Calculated properties

[DFT (r2SCAN)] In in place of Si at the interface of TiSi(010) on Si(110), 1.59×10¹⁴ per cm² (remark: an idealized interface; this method failed its lab check): electron barrier = 0.33 eV, hole barrier = 0.45 eV
[r²SCAN with HSE06 band edges] crystalline Pt3Mo gate electrode on a-HfO2, with 7 O/nm² at the interface (remark: a learned potential made the glass; doubtful): hole barrier = 2.215 eV
[DFT (r2SCAN)] V3B2 on BeTe(110): interface energy = 2.24 J/m²
[r²SCAN+rVV10 with dielectric-dependent hybrid r²SCAN band edges] CuInSe2(110) [I-42d]/CuGaSe2(110) [I-42d] stack: valence offset (film less substrate) = -0.01 eV
[r²SCAN with HSE06 band edges] Na on 4H-SiC(000-1) (remark: this method failed its lab check): electron barrier = 2.81 eV, hole barrier = 0.33 eV
[r²SCAN+rVV10 with HSE06 band edges] FeSi(110) [P2_13] covered by Ni2Si(001) [Pnma] (remark: this method failed a lab check: a barrier's change between two metals on one substrate): electron barrier = 0.76 eV, hole barrier = 0.70 eV
[r²SCAN+rVV10] P63/mcm Hf5Si3(10-10) on R-3m RbSmO2(10-14): shortest distance across = 2.05 Å, interface dipole = 3.87 eV
[r²SCAN+rVV10 with HSE06 band edges] P63/mcm Sc5Si3(0001) on P-3m1 La2O3(0001) (remark: this method failed a lab check: a barrier's change between two metals on one substrate): electron barrier = 1.71 eV, hole barrier = 3.56 eV
[r²SCAN+rVV10] MgMoN2(10-10) [P6_3/mmc]/CuAlTe2(103) [I-42d]: work of separation = 1.25 J/m², shortest distance across = 2.09 Å, interface dipole = -1.85 eV
[r²SCAN+rVV10] P4/nmm LaCuOS(101) on C2/c Y2SiO5(11-1): work of separation = 1.30 J/m², shortest distance across = 2.16 Å, interface dipole = -0.38 eV
[DFT (r2SCAN)] Nb3Au2 on H-terminated diamond(100): interface energy = 1.52 J/m²
[r²SCAN with HSE06 band edges] NbN on SiGe(100) (remark: this method failed its lab check): electron barrier = 1.03 eV, hole barrier = 0.00 eV
[r²SCAN+rVV10] LaScO3(100) [Pnma]/Fe(110) [Im-3m] (remark: this method missed its lab check): static permittivity of the film's bulk crystal along the normal = 28.2, electronic permittivity of the film's bulk crystal along the normal = 4.65
[r²SCAN+rVV10] NbTe2(10-1) [C2/m]/BaI2(101) [Pnma]: shortest distance across = 3.61 Å, interface dipole = -0.31 eV
[r²SCAN with hybrid band edges] a-Al0.9Sr0.1O1.45/4H-SiC (remark: a learned potential made the glass): hole barrier = 3.466 eV
[r²SCAN with HSE06 band edges] crystalline IrNi gate electrode on a-Al2O3, with 2 O/nm² at the interface (remark: a learned potential made the glass; doubtful): hole barrier = 3.087 eV
[r²SCAN with HSE06 band edges] Lu3Si5 on Si(111), with Al segregated at the interface (remark: this method failed its lab check): electron barrier = 0.68 eV, hole barrier = 0.43 eV
[r²SCAN+rVV10] Rh(111) on NiGe(011) (MnP structure) (remark: this method failed its lab check): work of separation = 3.31 J/m², work of adhesion (at most twice the metal's surface energy) = 3.31 J/m², contact angle = 76 degrees
[DFT (r2SCAN)] Ta3Pb on amorphous Al2O3 (remark: a learned potential made the glass; this method failed a lab check: effective work function on HfO₂): effective work function = 4.307 eV
[r²SCAN+rVV10 with HSE06 band edges] Pa-3 FeS2(100) on Pm-3m SrTiO3(100): valence offset (film less substrate) = 0.09 eV, conduction offset (film less substrate) = -1.01 eV
[r²SCAN+rVV10 with HSE06 band edges] CsS(011) [Immm]/Ge(110) [Fd-3m] stack: valence offset (film less substrate) = -0.91 eV, conduction offset (film less substrate) = 1.13 eV
[r²SCAN+rVV10 with HSE06 band edges] RuAl(110) on top of AlN(11−20): electron barrier = 2.96 eV
[r²SCAN+rVV10 with HSE06 band edges] CdSiAs2(110) [I-42d]/AgGaSe2(110) [I-42d] stack (remark: not checked against measurements): valence offset (film less substrate) = 0.46 eV, conduction offset (film less substrate) = 0.52 eV
[dielectric-dependent PBE0] amorphous Al0.9Sn0.1O1.55 on GaN (remark: a learned potential made the glass): theoretical insulator gap = 6.033 eV
[r²SCAN+rVV10] P6422 TaSi2(10-10) on Pa-3 MgSe2(100): shortest distance across = 2.30 Å, interface dipole = -0.26 eV
[hybrid DFT (HSE06)] Si0.5Ge0.5/Si(111) interface (remark: the alloy is an ordered stand-in): valence band offset (Si0.5Ge0.5 less Si) = 0.45 eV, conduction band offset (Si0.5Ge0.5 less Si) = 0.04 eV
[r²SCAN+rVV10 with HSE06 band edges] Bi(0001) on top of LaInO3(001): electron barrier = 2.02 eV
[r²SCAN+rVV10] V(110)–monolayer α-In2Se3 (tetrahedral In down) interface (remark: the sheet didn't stay whole): unrelaxed work of separation = 5.595 J/m², spacing = 1.874 Å, work function of the contact = 4.948 eV, change of vacuum level on adding the sheet = 0.532 eV
[r²SCAN+rVV10] Co(110) [Fm-3m]/NiSi3P4(100) [I-42m]: shortest distance across = 2.22 Å, interface dipole = -0.63 eV
[a dielectric-dependent hybrid + SOC] PbSnO3–PbZrO3 heterointerface, pseudomorphic on PbSnO3(001) (remark: this method failed a lab check: barrier for electrons): electron barrier from the first layer into the second = 0.764 eV
[r²SCAN with HSE06 band edges] crystalline ZrN gate electrode on a-HfSiO4, with 2 O/nm² at the interface (remark: a learned potential made the glass; doubtful): hole barrier = 4.298 eV
[hybrid DFT (HSE06)] B in place of Si at the interface of SiO2 on Si(111), graded model, 1.95×10¹⁴ per cm² (remark: a nearly equal site gives another shift; includes band bending; an idealized interface; this method failed its lab check): potential step from the dopant (rise of SiO2's bands against Si's) = 0.46 eV